DFT results

Calculations on substitutional B on the O site (BO) in C-type scandium(III) oxide (in the growth environment that most promotes this defect) with r²SCAN with HSE06 band edges yield a formation energy with Fermi level at valence band top (charge +3) of -7.43 eV, a formation energy with Fermi level at valence band top (charge +2) of -3.73 eV, a formation energy with Fermi level at valence band top (charge 0) of 4.39 eV, a formation energy with Fermi level at valence band top (charge -1) of 8.56 eV, a formation energy with Fermi level at valence band top (charge -2) of 13.93 eV and a formation energy with Fermi level at valence band top (charge -3) of 18.78 eV.